Simulation summary

fluorinated monoclinic ZrO2(-111), with 18.0 F per nm², ligand transfer F* + TiCl4 → Cl* + TiFCl3, which hands Cl to a top Zr atom (originally bonded to 5 F and 3 O; already with 1 Cl in place of as many F), 1.33 nm² cell by ωB97M-V//r2SCAN+rVV10 (remark: not checked against measurements; the starting surface has a lower form; the surface is metastable, as it has a lower form) → relative energy of the most stable bound configuration found, referenced to the separated reactants -1.16 eV